Calculated properties

We ran r²SCAN+rVV10 on Na3GdCl6 (R-3) and found that its shear modulus is 11 GPa and its Young's modulus is 28 GPa.

When Sr₂CdAs₂ (Cmc2₁) is calculated with PBEsol, the shear modulus is 26 GPa and the Young's modulus is 65 GPa.